Simulation summary

a mean-field microkinetic model on optB88-vdW//rev-vdW-DF2 (worse than guessing on published processes) run on thermal-mode ALD Co on Co(0001) (precursor: Co(CH₂CHCH₂)(CO)₃, co-reactant: CH₃CH₂OH), doses: 10 Pa for 2 s then 100 Pa for 10 s, with 5 s purges (remark: this model missed its lab check; the model has no sink for the precursor's carbon, so any that stays limits growth; saturation is unsure, as dense layers rebuild the surface; no growth of Co, with solid C favoured; that may be false, as this functional puts deposition too far uphill) finished: net Co growth per cycle at 100 °C = 0.00 atoms/nm², net Co growth per cycle at 200 °C = 0.00 atoms/nm², net Co growth per cycle at 300 °C = 0.00 atoms/nm², net Co growth per cycle at 400 °C = 0.00 atoms/nm²
a mean-field microkinetic model on rev-vdW-DF2 (worse than guessing on published processes) run on CoH(PF₃)₄/SiH₄ thermal ALD of CoSi₂ (CoH(PF₃)₄ dosed first) on Si-terminated CoSi₂(111), doses: 10 Pa for 2 s then 100 Pa for 10 s, with 5 s purges (remark: this model missed its lab check; growth from the precursor alone may be false; no growth of CoSi2; that may be false, as this functional puts deposition too far uphill) finished: net Co growth per cycle at 400 °C = 0.065 atoms/nm², net Si growth per cycle at 400 °C = 0.13 atoms/nm²
a mean-field microkinetic model on r²SCAN+rVV10//rev-vdW-DF2 (worse than guessing on published processes) run on thermal ALD of CoSi on Co/Si-terminated CoSi(100) with the dosing sequence Co(η5-C5H5)2 → SiHCl₃ → H₂, doses: 10 Pa for 2 s then 100 Pa for 10 s then 100 Pa for 10 s, with 5 s purges (remark: this model missed its lab check; growth from the precursor alone may be false; the model has no sink for the precursor's carbon, so any that stays limits growth; some by-products' volatility is assumed; the slab's lower magnetic state isn't used; no growth of CoSi; that may be false, as this functional puts deposition too far uphill; the amount may depend on the film's assumed reach) finished: net Co growth per cycle at 100 °C = 0.00 atoms/nm², net Si growth per cycle at 100 °C = 0.018 atoms/nm²
a mean-field microkinetic model on rev-vdW-DF2 (worse than guessing on published processes) run on thermal ALD of CoAl on Al/Co-terminated CoAl(110) from Co(EtCp)2, then Al(CH3)3, then H2, doses: 10 Pa for 2 s then 100 Pa for 10 s then 100 Pa for 10 s, with 5 s purges (remark: this model missed its lab check; the model has no sink for the precursor's carbon, so any that stays limits growth; the cycles deposit an excess of the co-reactant's metal, with solid Al4C3 favoured) finished: net Co growth per cycle at 400 °C = 0.00 atoms/nm²